Calculated properties

| compound | symmetry | system | theory | mean atomic volume [Å^3/atom] |
|---|---|---|---|---|
| magnesium tin nitride | P3m1 | - | r2SCAN+D3(BJ) | 13.9 |
| ordered Cd0.5Zn0.5Se | R3m | - | r2SCAN meta-GGA | 25.6 |
| HfZr2WF12 | R-3m | -1.5% uniaxial strain along [1-100] | DFT-LDA | 16.5 |
| Al3NPAs | P3m1 | -1.6% (0001) biaxial strain | DFT-LDA | 16.8 |